First-principles data

Task: estimate the WC result for Ti3In (space group Pm-3m).
Answer: electronic density of states near the Fermi level (within about 0.2 eV) 1.050 states/eV per atom and ⟨vF⟩ 2.176 10⁵ m/s

Task: estimate the GFN1-xTB (tight binding) result for Si5CGe4 (space group R3m) (+2% biaxial strain in the (0001) plane).
Answer: electronic density of states near the Fermi level (within about 0.2 eV) 0.054 states/eV per atom, elastic strain energy 9.669 meV atom⁻¹ and average in-plane stress (σxx + σyy)/2 (tensile > 0) 3.681 GPa

Task: estimate the DFT-PBE result for TaNbV2N4 (space group Pmm2) (+2% biaxial strain in the (001) plane).
Answer: electronic density of states near the Fermi level (within about 0.2 eV) 0.109 states/eV per atom, elastic strain energy 17.41 meV atom⁻¹ and average in-plane stress (σxx + σyy)/2 (tensile > 0) 13.74 GPa

Task: estimate the r2SCAN+rVV10 result for rhombohedral ZrTi2Nb2N5 (space group No. 160) (remark: doubtful).
Answer: electronic density of states near the Fermi level (within about 0.2 eV) 0.383 states/eV per atom

Task: estimate the r2SCAN+rVV10 result for monoclinic V2S5 (vanadium pentasulfide) (space group No. 10) (under 3 GPa).
Answer: electronic density of states near the Fermi level (within about 0.2 eV) 0.623 states/eV per atom

Q: What does DFT-PBEsol give for rhombohedral Ni4GeSi3 (space group No. 146)?
A: The electronic density of states near the Fermi level (within about 0.2 eV) is 0.345 states/eV per atom.

Task: estimate the DFT (LDA) result for tetragonal TaW2Nb2 (space group No. 139).
Answer: electronic density of states near the Fermi level (within about 0.2 eV) 0.739 states/eV per atom

Q: What does DFT (LDA) give for hexagonal Ge4AlInN2 (space group No. 187)?
A: The electronic density of states near the Fermi level (within about 0.2 eV) is 0.316 states/eV per atom.

Task: estimate the rVV10 result for hexagonal TiSeTe (space group No. 187).
Answer: electronic density of states near the Fermi level (within about 0.2 eV) 0.603 states/eV per atom

Q: What does DFT-r2SCAN give for orthorhombic CoPbH3 (space group No. 63) (under 4 GPa)?
A: The electronic density of states near the Fermi level (within about 0.2 eV) is 0.401 states/eV per atom.

Task: estimate the PW91 result for orthorhombic CoAgGe2 (space group No. 31) (under 1.5 GPa).
Answer: electronic density of states near the Fermi level (within about 0.2 eV) 0.398 states/eV per atom

Task: estimate the PW91 result for tetragonal RuNiAl2 (space group No. 123) (under uniaxial strain of +1.6% in the [001] direction, other dimensions fixed).
Answer: electronic density of states near the Fermi level (within about 0.2 eV) 0.372 states/eV per atom, ⟨vF⟩ 5.122 10⁵ m/s, elastic strain energy 3.292 meV atom⁻¹ and uniaxial stress (+ tensile, − compressive) 4.754 GPa

Task: estimate the DFT-PBE result for tetragonal Ag2NiSn (space group No. 129).
Answer: electronic density of states near the Fermi level (within about 0.2 eV) 0.487 states/eV per atom

Task: estimate the DFT-PBEsol result for ZrNbN2 (space group P-6m2) (-0.5% biaxial strain in the (0001) plane).
Answer: electronic density of states near the Fermi level (within about 0.2 eV) 0.359 states/eV per atom, ⟨vF⟩ 4.412 10⁵ m/s, elastic strain energy 1.157 meV atom⁻¹ and average in-plane stress (σxx + σyy)/2 (tensile > 0) -3.256 GPa

Task: estimate the PW91 result for cubic MgLu2Al (space group No. 225).
Answer: electronic density of states near the Fermi level (within about 0.2 eV) 0.591 states/eV per atom and ⟨vF⟩ 4.064 10⁵ m/s

Task: estimate the DFT-PBEsol result for cubic RuAl2Co (space group No. 225) (under 10 GPa).
Answer: electronic density of states near the Fermi level (within about 0.2 eV) 0.474 states/eV per atom and ⟨vF⟩ 4.976 10⁵ m/s

Task: estimate the DFT-PBE result for CuAu-type NaBi.
Answer: electronic density of states near the Fermi level (within about 0.2 eV) 0.357 states/eV per atom and ⟨vF⟩ 10.62 10⁵ m/s

Q: What does DFT-PBE give for tetragonal Zr2NbN3 (space group No. 139) (under uniaxial strain of +1.5% in the [001] direction)?
A: The electronic density of states near the Fermi level (within about 0.2 eV) is 0.404 states/eV per atom, the elastic strain energy is 3.707 meV atom⁻¹ and the uniaxial stress (+ tensile, − compressive) is 6.703 GPa.

Q: What does optB88-vdW give for monoclinic Co4HfZrSi4 (space group No. 12) (biaxially strained by -1% in the (100) plane)?
A: The electronic density of states near the Fermi level (within about 0.2 eV) is 0.466 states/eV per atom.

Q: What does DFT (LDA) give for orthorhombic In4PBi3 (space group No. 38)?
A: The electronic density of states near the Fermi level (within about 0.2 eV) is 0.443 states/eV per atom.

Q: What does rVV10 give for WSn2S6 (space group P-3m1)?
A: The electronic density of states near the Fermi level (within about 0.2 eV) is 0.210 states/eV per atom.

Q: What does vdW-DF-cx give for monoclinic Cu4AuAgSn4 (space group No. 6) (in the Pd4AuAgSn4 lattice)?
A: The electronic density of states near the Fermi level (within about 0.2 eV) is 0.359 states/eV per atom.

Q: What does DFT-PBE give for tetragonal MoReS6 (space group No. 83) (under 4 GPa)?
A: The electronic density of states near the Fermi level (within about 0.2 eV) is 0.346 states/eV per atom.

Q: What does r2SCAN+rVV10 give for rhombohedral IrCu5 (space group No. 166) (under 6 GPa)?
A: The electronic density of states near the Fermi level (within about 0.2 eV) is 0.551 states/eV per atom.